| Crystal | Symmetry | Case | Method | Remark | Result |
|---|---|---|---|---|---|
| GeSnO4 | P-4m2, #115 | - | PBE | - | cell volume per atom 11.2 A^3/atom |
| GeSSe | - | sheet, -2.4% uniaxial strain in its plane, at right angles to a shortest lattice vector | CHGNet 0.3.0 (machine-learned potential) | without LO-TO splitting | highest phonon wavenumber at q = 0 (without LO–TO splitting) 308 cm^-1 |